DFT results

When an O atom (bonded to 1 In, 2 Ga and 1 Zn; 2.44 Å from the defect) at interstitial H (charge -1; as H on metal; nearest metals Ga at 1.7 Å, Zn at 1.9 Å, Ga at 2.4 Å, Ga at 2.6 Å and Ga at 3.2 Å) in amorphous InGaZnO₄ quenched at 3 K/ps is calculated with LAK on r2SCAN geometries (remark: such values missed their lab check; a learned potential made the glass; usually not the lowest form at this charge), the quadrupole coupling C_Q of ¹⁷O is 0.73 MHz. When an O atom (of a hydroxyl; neighbours Zn at 1.94 Å (which has 4 O), In at 2.06 Å (5 O); H at 0.979 Å; 0.98 Å from the defect) at interstitial H (charge +1; as a hydroxyl; nearest metals Zn at 2.5 Å, Zn at 2.5 Å, Zn at 2.5 Å, In at 2.6 Å and In at 2.7 Å) in amorphous multicomponent oxide with In, Ga and Zn cations in a mole ratio of 2:1:2 is calculated with HSE06 on r2SCAN geometries (remark: such values missed their lab check; a learned potential made the glass; the structure isn't a minimum in HSE06; the sign means little, as η is near 1), the quadrupole coupling C_Q of ¹⁷O is 5.64 MHz and the field-gradient asymmetry η is 0.91. We ran DFT-r2SCAN on an O atom (bonded to 2 In and 1 Ga at 1.84 to 2.20 Å) in amorphous oxide of In and Ga in the atomic ratio 3:1 (quenched, defect-free, sample ID 3) (remark: such values missed their lab check; a learned potential made the glass) and found that its quadrupole coupling C_Q of ¹⁷O is 5.86 MHz and its field-gradient asymmetry η is 0.58. We ran LAK on r2SCAN geometries on an O atom (bonded to 4 In; 3.00 Å from the defect) at interstitial H (charge -1; as a hydroxyl; nearest metals In at 2.5 Å, Zn at 2.6 Å, In at 2.7 Å, In at 2.7 Å and In at 3.0 Å) in amorphous multicomponent oxide with In, Ga and Zn cations in a mole ratio of 4:1:1 (remark: such values missed their lab check; a learned potential made the glass; it may ionize in a larger cell; metals trap two of the electrons, and in HSE06 such forms are almost never as stable as charge +1) and found that its quadrupole coupling C_Q of ¹⁷O is 2.90 MHz. When an O atom (of a hydroxyl; neighbours Zn at 1.90 Å (which has 4 O), Zn at 2.05 Å (4 O); H at 1.007 Å; 1.01 Å from the defect) at interstitial H (charge -1; as a hydroxyl; nearest metals Zn at 2.3 Å, Zn at 2.4 Å, Zn at 2.5 Å, In at 2.8 Å and Zn at 3.0 Å) in amorphous In-Zn oxide (In:Zn = 1:2) is calculated with HSE06 on r2SCAN geometries (remark: such values missed their lab check; a learned potential made the glass; metals trap two of the electrons, and in HSE06 such forms are almost never as stable as charge +1; the sign means little, as η is near 1), the quadrupole coupling C_Q of ¹⁷O is 3.74 MHz and the field-gradient asymmetry η is 0.88. We ran HSE06 on r2SCAN geometries on an O atom (bonded to 4 Zn; 3.24 Å from the defect) at interstitial H (charge -1; as H on metal; nearest metals Zn at 1.6 Å, Zn at 1.7 Å, Zn at 3.2 Å, Zn at 3.2 Å and Zn at 3.2 Å) in amorphous Ga-Zn oxide (Ga:Zn = 1:5) (remark: such values missed their lab check; a learned potential made the glass; usually not the lowest form at this charge) and found that its quadrupole coupling C_Q of ¹⁷O is -2.82 MHz. We ran HSE06 on r2SCAN geometries on an O atom (bonded to 1 In and 3 Zn; 2.87 Å from the defect) at an O vacancy (charge +2; the missing O was bonded to 2 In, 1 Ga and 1 Zn; nearest metals In at 1.9 Å, Zn at 2.0 Å, Ga at 2.4 Å, In at 2.6 Å and Zn at 3.2 Å) in amorphous multicomponent oxide with In, Ga and Zn cations in a mole ratio of 1:1:4 (remark: such values missed their lab check; a learned potential made the glass; the sign means little, as η is near 1) and found that its quadrupole coupling C_Q of ¹⁷O is 2.72 MHz. When an O atom (bonded to 1 In and 2 Ga at 1.81 to 2.22 Å) in amorphous multicomponent oxide with In, Ga and Zn cations in a mole ratio of 1:4:1 (quenched, defect-free, sample ID 2) is calculated with DFT-r2SCAN (remark: such values missed their lab check; a learned potential made the glass), the quadrupole coupling C_Q of ¹⁷O is 4.54 MHz and the field-gradient asymmetry η is 0.83. We ran HSE06 on r2SCAN geometries on an O atom (bonded to 2 In, 1 Ga and 1 Zn; 2.69 Å from the defect) at interstitial H (charge -1; as H on metal; nearest metals Zn at 1.6 Å, Ga at 1.9 Å, Zn at 2.3 Å, Ga at 2.8 Å and Ga at 3.0 Å) in amorphous In-Ga-Zn oxide (In:Ga:Zn = 2:3:1) (remark: such values missed their lab check; a learned potential made the glass; usually not the lowest form at this charge) and found that its quadrupole coupling C_Q of ¹⁷O is 2.95 MHz. We ran LAK on r2SCAN geometries on an O atom (bonded to 1 Ga and 2 Zn; 3.25 Å from the defect) at an O vacancy (charge +2; the missing O was bonded to 1 In, 1 Ga and 2 Zn; nearest metals Zn at 1.8 Å, In at 2.3 Å, Zn at 2.5 Å, Zn at 3.0 Å and Ga at 3.1 Å) in amorphous multicomponent oxide with In, Ga and Zn cations in a mole ratio of 1:1:2 (remark: such values missed their lab check; a learned potential made the glass; includes a lasting rearrangement of the glass) and found that its quadrupole coupling C_Q of ¹⁷O is 4.04 MHz. When an O atom (bonded to 2 In and 1 Ga at 1.89 to 2.11 Å) in amorphous multicomponent oxide with In, Ga and Zn cations in a mole ratio of 2:1:1 (quenched, defect-free, sample ID 6) is calculated with LAK on r2SCAN geometries (remark: such values missed their lab check; a learned potential made the glass), the quadrupole coupling C_Q of ¹⁷O is 3.53 MHz. We ran LAK on r2SCAN geometries on an O atom (bonded to 3 In and 1 Zn at 2.04 to 2.22 Å) in amorphous In-Zn oxide (In:Zn = 1:1) (defect-free, quenched sample 3) (remark: such values missed their lab check; a learned potential made the glass) and found that its quadrupole coupling C_Q of ¹⁷O is -1.87 MHz. When an O atom (bonded to 2 In and 1 Ga; to 3 In and 1 Ga without the defect; 2.53 Å from the defect) at an O vacancy (charge +2; the missing O was bonded to 3 In and 1 Ga; nearest metals Ga at 2.2 Å, In at 2.3 Å, In at 2.4 Å, In at 2.5 Å and Zn at 3.2 Å) in amorphous multicomponent oxide with In, Ga and Zn cations in a mole ratio of 3:1:2 is calculated with HSE06 on r2SCAN geometries (remark: such values missed their lab check; a learned potential made the glass), the quadrupole coupling C_Q of ¹⁷O is 5.02 MHz. When an O atom (bonded to 1 In and 2 Ga; 3.50 Å from the defect) at an O vacancy holding one H (charge +1; as H on metal; the missing O was bonded to 1 In, 2 Ga and 1 Zn; nearest metals Ga at 1.8 Å, Ga at 2.1 Å, In at 2.2 Å, Zn at 2.4 Å and Zn at 3.6 Å) in amorphous multicomponent oxide with In, Ga and Zn cations in a mole ratio of 1:2:1 is calculated with LAK on r2SCAN geometries (remark: such values missed their lab check; a learned potential made the glass), the quadrupole coupling C_Q of ¹⁷O is 6.08 MHz. We ran DFT-r2SCAN on an O atom (bonded to 1 In, 1 Ga and 1 Zn; 3.02 Å from the defect) at interstitial H (charge -1; as H on metal; nearest metals In at 1.8 Å, Zn at 2.0 Å, In at 2.8 Å, Ga at 2.9 Å and Zn at 3.2 Å) in amorphous multicomponent oxide with In, Ga and Zn cations in a mole ratio of 1:3:2 (remark: such values missed their lab check; a learned potential made the glass; usually not the lowest form at this charge) and found that its quadrupole coupling C_Q of ¹⁷O is 5.29 MHz and its field-gradient asymmetry η is 0.09. We ran DFT-r2SCAN on an O atom (bonded to 1 In and 2 Ga at 1.82 to 2.14 Å) in amorphous oxide of In and Ga in the atomic ratio 1:1 (quenched, defect-free, sample ID 3) (remark: such values missed their lab check; a learned potential made the glass) and found that its quadrupole coupling C_Q of ¹⁷O is 5.55 MHz and its field-gradient asymmetry η is 0.44. When an O atom (of a hydroxyl; neighbours In at 2.08 Å (which has 5 O), In at 2.12 Å (5 O); H at 1.008 Å; 1.01 Å from the defect) at interstitial H (charge -1; as a hydroxyl; nearest metals In at 2.6 Å, In at 2.6 Å, In at 2.8 Å, In at 2.9 Å and In at 3.0 Å) in amorphous multicomponent oxide with In, Ga and Zn cations in a mole ratio of 10:1:1 is calculated with DFT-r2SCAN (remark: such values missed their lab check; a learned potential made the glass; it may ionize in a larger cell; metals trap two of the electrons, and in HSE06 such forms are almost never as stable as charge +1; includes a lasting rearrangement of the glass), the quadrupole coupling C_Q of ¹⁷O is 5.57 MHz and the field-gradient asymmetry η is 0.71. When an O atom (bonded to 2 In, 1 Ga and 1 Zn at 1.84 to 2.60 Å) in amorphous multicomponent oxide with In, Ga and Zn cations in a mole ratio of 2:2:1 (quenched, defect-free, sample ID 7) is calculated with r2SCAN with semicore states (remark: such values missed their lab check; a learned potential made the glass; the sign means little, as η is near 1), the quadrupole coupling C_Q of ¹⁷O is -4.26 MHz. When an O atom (bonded to 2 In and 2 Zn; 3.74 Å from the defect) at an O vacancy holding two H (charge +2; as one H on metal and a hydroxyl; the missing O was bonded to 2 In and 1 Ga; nearest metals Ga at 1.7 Å, In at 2.1 Å, Zn at 3.2 Å, In at 3.3 Å and Zn at 3.4 Å) in amorphous multicomponent oxide with In, Ga and Zn cations in a mole ratio of 5:1:6 is calculated with HSE06 on r2SCAN geometries (remark: such values missed their lab check; a learned potential made the glass), the quadrupole coupling C_Q of ¹⁷O is 1.79 MHz. When an O atom (bonded to 4 In at 2.07 to 2.25 Å) in amorphous In₂O₃ (a-In₂O₃) (quenched, defect-free, sample ID 2) is calculated with DFT-r2SCAN (remark: such values missed their lab check; a learned potential made the glass), the quadrupole coupling C_Q of ¹⁷O is 3.07 MHz and the field-gradient asymmetry η is 0.60. When an O atom (bonded to 1 Ga and 3 Zn; 3.30 Å from the defect) at an O vacancy (charge +2; the missing O was bonded to 4 Zn; nearest metals Zn at 2.1 Å, Zn at 2.4 Å, Zn at 2.5 Å, Zn at 2.9 Å and Ga at 3.0 Å) in amorphous oxide of Ga and Zn in the atomic ratio 1:2 is calculated with DFT-r2SCAN (remark: such values missed their lab check; a learned potential made the glass; includes a lasting rearrangement of the glass), the quadrupole coupling C_Q of ¹⁷O is 1.78 MHz and the field-gradient asymmetry η is 0.39. When an O atom (bonded to 3 Ga; 3.56 Å from the defect) (the lower in coupling of 2 such) at an O vacancy holding two H (charge 0; as two H on metals; the missing O was bonded to 3 Ga; nearest metals Ga at 1.8 Å, Ga at 1.8 Å, Ga at 2.5 Å, Ga at 3.1 Å and Ga at 3.5 Å) in amorphous Ga₂O₃ (a-Ga₂O₃) is calculated with LAK on r2SCAN geometries (remark: such values missed their lab check; a learned potential made the glass), the quadrupole coupling C_Q of ¹⁷O is 4.20 MHz. We ran HSE06 on r2SCAN geometries on an O atom (bonded to 2 In and 2 Zn; 2.94 Å from the defect) at interstitial H (charge +1; as a hydroxyl; nearest metals Zn at 2.2 Å, Zn at 2.3 Å, In at 2.7 Å, In at 2.8 Å and Zn at 2.9 Å) in amorphous oxide of In and Zn in the atomic ratio 1:3 (remark: such values missed their lab check; a learned potential made the glass; the sign means little, as η is near 1) and found that its quadrupole coupling C_Q of ¹⁷O is -1.84 MHz. When an O atom (bonded to 1 Ga and 2 Zn; 3.09 Å from the defect) at interstitial H (charge -1; as H on metal; nearest metals In at 1.8 Å, Zn at 1.9 Å, In at 2.7 Å, Zn at 2.8 Å and Zn at 3.6 Å) in amorphous In-Ga-Zn oxide (In:Ga:Zn = 5:1:3) is calculated with LAK on r2SCAN geometries (remark: such values missed their lab check; a learned potential made the glass; usually not the lowest form at this charge), the quadrupole coupling C_Q of ¹⁷O is 4.72 MHz. When an O atom (bonded to 2 In and 1 Ga at 1.95 to 2.27 Å) in amorphous oxide of In and Ga in the atomic ratio 1:2 (quenched, defect-free, sample ID 1) is calculated with HSE06 on r2SCAN geometries (remark: such values missed their lab check; a learned potential made the glass), the quadrupole coupling C_Q of ¹⁷O is 5.46 MHz. When an O atom (bonded to 2 Ga and 1 Zn; 3.02 Å from the defect) at an O vacancy (charge +2; the missing O was bonded to 2 Ga and 2 Zn; nearest metals Ga at 2.2 Å, Ga at 2.4 Å, Zn at 2.5 Å, Zn at 2.7 Å and Ga at 3.0 Å) in amorphous oxide of Ga and Zn in the atomic ratio 5:1 is calculated with DFT-r2SCAN (remark: such values missed their lab check; a learned potential made the glass; includes a lasting rearrangement of the glass), the quadrupole coupling C_Q of ¹⁷O is 5.38 MHz and the field-gradient asymmetry η is 0.18. We ran DFT-r2SCAN on an O atom (bonded to 2 In and 2 Zn; 3.76 Å from the defect) at interstitial H (charge +1; as a hydroxyl; nearest metals Ga at 2.5 Å, Zn at 2.6 Å, In at 2.7 Å, In at 2.9 Å and In at 3.1 Å) in amorphous multicomponent oxide with In, Ga and Zn cations in a mole ratio of 3:1:1 (remark: such values missed their lab check; a learned potential made the glass) and found that its quadrupole coupling C_Q of ¹⁷O is -4.55 MHz and its field-gradient asymmetry η is 0.49.